compound, space group, theory, result
La1 Nd1 O7 Zr2, Imma, r2SCAN, mean Bader atomic volume of lanthanum 18.1 Å³; mean Bader atomic volume of neodymium 16.6 Å³; mean Bader atomic volume of zirconium 10.1 Å³; mean Bader atomic volume of oxygen 14.4 Å³
NbCoIr2, Amm2, r2SCAN, mean Bader atomic volume of niobium 11.6 Å³; mean Bader atomic volume of cobalt 11.3 Å³; mean Bader atomic volume of iridium 16.8 Å³
Ga1 Si2 V5, I4/mcm, r2SCAN, mean Bader atomic volume of vanadium 11.0 Å³; mean Bader atomic volume of silicon 17.8 Å³; mean Bader atomic volume of gallium 15.9 Å³
Ga2 Mn1 Sc6, P-62m, r2SCAN, mean Bader atomic volume of scandium 14.3 Å³; mean Bader atomic volume of manganese 36.2 Å³; mean Bader atomic volume of gallium 34.2 Å³
Cl12 Fe1 Y7, R-3, r2SCAN+rVV10, mean Bader atomic volume of yttrium 15.9 Å³; mean Bader atomic volume of iron 30.2 Å³; mean Bader atomic volume of chlorine 32.4 Å³
Ge2 Na4 Pb1 Te6, C2, r2SCAN+rVV10, mean Bader atomic volume of sodium 10.4 Å³; mean Bader atomic volume of lead 28.3 Å³; mean Bader atomic volume of germanium 19.6 Å³; mean Bader atomic volume of tellurium 49.2 Å³
Pb1 Se4 Sn3, Cmmm, r2SCAN+rVV10, mean Bader atomic volume of lead 25.3 Å³; mean Bader atomic volume of tin 23.7 Å³; mean Bader atomic volume of selenium 30.6 Å³
Ba1 Ca1 Pd1 Zn1, R3m, r2SCAN+rVV10, mean Bader atomic volume of barium 39.4 Å³; mean Bader atomic volume of calcium 31.4 Å³; mean Bader atomic volume of palladium 34.6 Å³; mean Bader atomic volume of zinc 24.1 Å³
Fe3NiAs8, P2/m, r2SCAN, mean Bader atomic volume of iron 10.8 Å³; mean Bader atomic volume of nickel 11.3 Å³; mean Bader atomic volume of arsenic 17.9 Å³
Mg2 Ni1 Pd1, Fm-3m, r2SCAN, mean Bader atomic volume of magnesium 5.4 Å³; mean Bader atomic volume of nickel 21.0 Å³; mean Bader atomic volume of palladium 27.2 Å³
Bi1 Lu1 O4, P2₁/c, r2SCAN, mean Bader atomic volume of lutetium 11.9 Å³; mean Bader atomic volume of bismuth 12.7 Å³; mean Bader atomic volume of oxygen 13.5 Å³
Ge1 Rh4 Zn3, R-3m, r2SCAN, mean Bader atomic volume of rhodium 15.9 Å³; mean Bader atomic volume of zinc 10.4 Å³; mean Bader atomic volume of germanium 11.9 Å³
Ba1 Co2 In3, Cmcm, r2SCAN, mean Bader atomic volume of barium 28.3 Å³; mean Bader atomic volume of cobalt 17.1 Å³; mean Bader atomic volume of indium 24.8 Å³
C4H5N3S, P21/c, r2SCAN+rVV10, mean Bader atomic volume of carbon 9.3 Å³; mean Bader atomic volume of hydrogen 5.8 Å³; mean Bader atomic volume of nitrogen 14.5 Å³; mean Bader atomic volume of sulfur 26.7 Å³
neptunium sesquicarbide, I-43d, r2SCAN, mean Bader atomic volume of neptunium 18.4 Å³; mean Bader atomic volume of carbon 11.0 Å³
B1 N1 Sn2 Ti4, P-3m1, r2SCAN, mean Bader atomic volume of titanium 10.2 Å³; mean Bader atomic volume of tin 26.5 Å³; mean Bader atomic volume of boron 15.1 Å³; mean Bader atomic volume of nitrogen 12.4 Å³
Nb1 Ru3 Ta6, P2₁/m, r2SCAN, mean Bader atomic volume of tantalum 15.5 Å³; mean Bader atomic volume of niobium 15.7 Å³; mean Bader atomic volume of ruthenium 18.9 Å³
Ag1 Ca1 Cl4 Li1, Imma, r2SCAN, mean Bader atomic volume of lithium 3.8 Å³; mean Bader atomic volume of silver 23.9 Å³; mean Bader atomic volume of calcium 13.0 Å³; mean Bader atomic volume of chlorine 31.8 Å³
C₈H₇BrO₂Ru, P-1, r2SCAN+rVV10, mean Bader atomic volume of ruthenium 15.3 Å³; mean Bader atomic volume of hydrogen 6.2 Å³; mean Bader atomic volume of carbon 10.3 Å³; mean Bader atomic volume of oxygen 19.3 Å³; mean Bader atomic volume of bromine 39.2 Å³
Sc2Cu3Al5, Cmc21, r2SCAN, mean Bader atomic volume of scandium 11.5 Å³; mean Bader atomic volume of copper 25.1 Å³; mean Bader atomic volume of aluminum 11.9 Å³
Ca3 Pt3 Si1, C2/m, r2SCAN, mean Bader atomic volume of calcium 14.0 Å³; mean Bader atomic volume of platinum 32.0 Å³; mean Bader atomic volume of silicon 13.4 Å³
SrVO3Cl, Pnma, r2SCAN, mean Bader atomic volume of strontium 17.1 Å³; mean Bader atomic volume of vanadium 6.9 Å³; mean Bader atomic volume of oxygen 13.9 Å³; mean Bader atomic volume of chlorine 26.8 Å³
Ag1 Mo1 Zn2, P4/mmm, r2SCAN, mean Bader atomic volume of molybdenum 16.4 Å³; mean Bader atomic volume of silver 16.8 Å³; mean Bader atomic volume of zinc 13.3 Å³
C26H16N2S2, P-1, r2SCAN+rVV10, mean Bader atomic volume of carbon 10.2 Å³; mean Bader atomic volume of hydrogen 6.4 Å³; mean Bader atomic volume of nitrogen 15.9 Å³; mean Bader atomic volume of sulfur 24.7 Å³
Gd1 Mn4 Pa1 Si4, P4/mmm, r2SCAN, mean Bader atomic volume of gadolinium 17.1 Å³; mean Bader atomic volume of protactinium 21.0 Å³; mean Bader atomic volume of manganese 13.2 Å³; mean Bader atomic volume of silicon 19.0 Å³
B3 F12 Sr1, P6₃/m, r2SCAN, mean Bader atomic volume of strontium 16.1 Å³; mean Bader atomic volume of boron 1.0 Å³; mean Bader atomic volume of fluorine 15.4 Å³
Ag1 Sn2 Sr2, C2/m, r2SCAN, mean Bader atomic volume of strontium 21.6 Å³; mean Bader atomic volume of silver 28.4 Å³; mean Bader atomic volume of tin 40.3 Å³
Cu4 Ga2 Zr3, C2/m, r2SCAN, mean Bader atomic volume of zirconium 14.7 Å³; mean Bader atomic volume of copper 16.3 Å³; mean Bader atomic volume of gallium 18.0 Å³
Al1 Ga1 O4 Ra1, P321, r2SCAN, mean Bader atomic volume of radium 29.3 Å³; mean Bader atomic volume of gallium 8.9 Å³; mean Bader atomic volume of aluminum 3.5 Å³; mean Bader atomic volume of oxygen 17.2 Å³
Cl6 Cs2 Cu1 La1, Fm-3m, r2SCAN+rVV10, mean Bader atomic volume of cesium 37.6 Å³; mean Bader atomic volume of lanthanum 20.2 Å³; mean Bader atomic volume of copper 12.1 Å³; mean Bader atomic volume of chlorine 31.1 Å³
Co1 O6 Pt1 Sb1, P4₂nm, r2SCAN+U, mean Bader atomic volume of cobalt 7.6 Å³; mean Bader atomic volume of platinum 12.3 Å³; mean Bader atomic volume of antimony 9.2 Å³; mean Bader atomic volume of oxygen 11.4 Å³
ordered Zr₀.₅Ti₀.₅Pd₇, P4/mmm, r2SCAN, mean Bader atomic volume of zirconium 11.9 Å³; mean Bader atomic volume of titanium 9.5 Å³; mean Bader atomic volume of palladium 15.8 Å³